With r2SCAN+rVV10 on r2SCAN geometries, we obtain for the recoil ejection of Br from the surface of H-terminated Si(111) (initially one H per surface Si) with 0.9 H atoms per nm² replaced by Br (kick along the outward normal to the Br atom, which has 1 Br-Si bond to the surface and is outermost, 1.15 nm² cell at 0 K) (remark: the same calculation in r2SCAN missed its lab check on differences between elements' cohesive energies) a neutral Br removal energy at frozen geometry of 3.82 eV.